DFT results

When CsRbBa₂I₆ in P4/mmm (at 2 GPa) is calculated with PBEsol, the volume is 52.2 Å³/atom.
We ran PBEsol on ordered Mg₀.₅Cd₀.₅Se in I4̄2d (remark: without LO-TO splitting) and found that its highest zone-center phonon is 289 cm-1.